Crystal & System & Theory & Remark & Result \\
\hline
gas-phase reaction GaEtCl2 → GaHCl2 + C2H4 & - & ωB97M(2)//PBE0-D3(BJ) & the same calculation in ωB97M-V missed its lab check & ΔH‡_298K for a single step 199.3 kJ/mol \\
formation of IrH(Me-amd)(SiH$_{3}$)(CO)$_{2}$ from Ir(Me-amd)(CO)$_{2}$ and SiH$_{4}$ by gas-phase oxidative addition & Me-amd: N,N'-dimethylacetamidinate & r2SCAN-D4//ωB97X-D3(BJ) & the same calculation in ωB97M-V missed its lab check on activation energies & enthalpy barrier at 298 K with respect to the free reactants on the singlet potential energy surface 39.4 kJ/mol \\
gas-phase reaction Hf(CH3O)3Cp + cyclo[OSiH2OSiH2OSiH2] → Hf(OSiH2OSiH2OSiH2(cyclo[CHCHCHCHCH]))(CH3O)3 & second reactant: a molecular model of a siloxane ring of three Si; surface modeled: silica & PW6B95-D3(BJ)//ωB97X-D3(BJ) & not checked against measurements & enthalpy barrier at 298 K with respect to the free reactants on the singlet potential energy surface 121.0 kJ/mol \\
gas-phase reaction InEt2(hmds) + NH3 → InEt(NH2)(hmds) + C2H6 & hmds: bis(trimethylsilyl)amido & CCSD(T)//PBE0-D3(BJ) & not checked against measurements; the barrier from the reactants' complex may be much higher & single-step enthalpy of the transition state relative to separated reactants at 298 K 85.6 kJ/mol \\
PtCl(CO)2 + SiCl4 abstraction channel of the gas-phase PtCl2(CO)2 + SiCl3 reaction & - & ωB97M-V//ωB97X-D3(BJ) & this method missed its lab check on activation energies; strong spin-orbit coupling is left out & 298 K activation enthalpy for the doublet channel measured from the separated-reactant asymptote -57.4 kJ/mol \\
the gas-phase reaction Ir(acac)3 + HF → IrF(acac)2 + Hacac & acac: acetylacetonato & ωB97M(2)//PBE0-D3(BJ) & not checked against measurements; the saddle lies below the separated products; the barrier from the reactants' complex may be much higher & single-step enthalpy of the transition state relative to separated reactants at 298 K 119.7 kJ/mol \\
gas-phase silyl group transfer between InF$_{3}$ and Si$_{2}$H$_{6}$ producing In(SiH$_{3}$)F$_{2}$ and SiH$_{3}$F & - & ωB97M-V//ωB97X-D3(BJ) & not checked against measurements & enthalpy barrier at 298 K with respect to the free reactants on the singlet potential energy surface 11.1 kJ/mol \\
gas-phase protolysis CoCp2 + N2H4 → Co(NH2NH)Cp + CpH & - & ωB97M-V//ωB97X-D3(BJ) & this method missed its lab check on activation energies & 298 K activation enthalpy for the doublet channel measured from the separated-reactant asymptote 121.4 kJ/mol \\
gas-phase oxidative addition Rh(C2H4)2(acac) + NH3 → RhH(C2H4)2(acac)(NH2) & acac: acetylacetonate & PW6B95-D3(BJ)//ωB97X-D3(BJ) & the same calculation in ωB97M-V missed its lab check on activation energies & enthalpy barrier at 298 K with respect to the free reactants on the singlet potential energy surface 170.4 kJ/mol \\
the gas-phase reaction V(NEt2)4 + H2O → V(NEt2)3(OH) + HNEt2 & - & PBE0-D3(BJ) & not checked against measurements; the barrier from the reactants' complex may be much higher & single-step enthalpy of the transition state relative to separated reactants at 298 K 27.6 kJ/mol; activation entropy at 298 K and 1 bar for a single step, relative to separated reactants -179 J/(mol K) \\
the gas-phase reaction Hf(CH3O)(MeCp)2(CH3) → Hf(HCHO)(MeCp)2 + CH4 & - & ωB97M-V//PBE0-D3(BJ) & this method missed its lab check on main-group barriers & activation enthalpy ΔH‡ at 298 K, one step 163.2 kJ/mol \\
gas-phase reaction Ru(chd)(CO)2 + HOSiH2OSiH2OH → RuH(OSiH2OSiH2OH)(chd)(CO)2 & second reactant: a molecular model of a pair of neighbouring silanols; surface modeled: silica; chd: 1,3-cyclohexadiene & r2SCAN-D4//ωB97X-D3(BJ) & not checked against measurements; a proton relay through the neighboring OH wasn't searched, and can be far lower & enthalpy barrier at 298 K with respect to the free reactants on the singlet potential energy surface 60.6 kJ/mol \\
gas-phase reaction HfCl4 + cyclo[NHSiH2NHSiH2] → Hf(NHSiH2NHSiH2Cl)Cl3 & second reactant: a molecular model of a silazane ring of two Si; surface modeled: silicon nitride & CCSD(T)//ωB97X-D3(BJ) & not checked against measurements; a structure keeps a stray imaginary mode; its basis overbinds saddles with such heavy atoms, so the barrier is probably too low & enthalpy barrier at 298 K with respect to the free reactants on the singlet potential energy surface -21.8 kJ/mol \\
gas-phase reaction SiH3(NH2) → SiH2 + NH3 & - & ωB97M-V//PBE0-D3(BJ) & not checked against measurements & ΔH‡_298K for a single step 301.1 kJ/mol; single-step barrier height in Gibbs free energy at 298 K and 1 bar 301 kJ/mol; single-step barrier height in Gibbs free energy at 500 K and 1 bar 301 kJ/mol; single-step barrier height in Gibbs free energy at 700 K and 1 bar 301 kJ/mol \\
gas-phase reaction AlH(CH3)Cl → AlCl + CH4 & - & ωB97M-V//PBE0-D3(BJ) in PySCF & this method missed its lab check on main-group barriers; the program warned about an electronic state & activation enthalpy ΔH‡ at 298 K, one step 338.7 kJ/mol \\
exchange reaction SiH$_{2}$I$_{2}$(g) + SiH$_{3}$N(CH$_{3}$)$_{2}$(g) → SiHI$_{2}$N(CH$_{3}$)$_{2}$(g) + SiH$_{4}$(g) & - & CCSD(T)//ωB97X-D3(BJ) & not checked against measurements; part of the path wasn't followed, so the barrier may be higher; its basis overbinds saddles with such heavy atoms, so the barrier is probably too low & enthalpy barrier at 298 K with respect to the free reactants on the singlet potential energy surface 68.8 kJ/mol \\